Simulation summary

formula	symmetry	method	computed direct band gap [eV]
SrSnZr2O6	P4/mmm	HSE06@PBE	4.170